First-principles data

Formula & Symmetry & Case & observed & Theory & Remark & Surface energy σ [J/m2] \\
\hline
(110) L10 AuCu surface & P4/mmm, no. 123 & 4.0 Å thin film & - & EAM (force field) & - & 1.50 \\
(11-20) ordered In0.5Al0.5P surface & R3m, no. 160 & 8.0 Å thin film & - & DFT (PBE) & doubtful: it includes the strain energy of another functional's geometry & 0.68 \\
(100) polar orthorhombic ZrO2 surface & - & 5.3 Å thin film & ZrO2 (monoclinic, P21/c): mean surface energy = 1.9 J/m² (surface enthalpy, derived from calorimetric data) & RPBE & doubtful: it includes the strain energy of another functional's geometry & 0.70 \\
(0001) Te-I surface & - & 14.0 Å thin film & - & DFT (PBEsol) & - & 0.63 \\
(001) MgHfTiO5 surface & C2/m, no. 12 & 10.1 Å thin film & - & DFT (r2SCAN) & doubtful: it includes the strain energy of another functional's geometry & 1.93 \\
(110) CoNiSi2 surface & Pmm2, no. 25 & 8.7 Å thin film & - & DFT (PBE) & - & 1.24 \\
awaruite (Ni3Fe) & - & (111) surface, 6.1 Å thin film & - & BLYP & doubtful: it includes the strain energy of another functional's geometry & 1.71 \\
(11-20) MgBC surface & P-6m2, no. 187 & 8.5 Å thin film & - & PW91 & doubtful: it includes the strain energy of another functional's geometry & 1.46 \\